Computed values

InAl4GaN6 (Cm) | DFT (LDA) | ΔH$_{mix}$ relative to InGa$_{5}$N$_{6}$ (P31m) and InAl$_{5}$N$_{6}$ (P31m): -3.158 meV per atom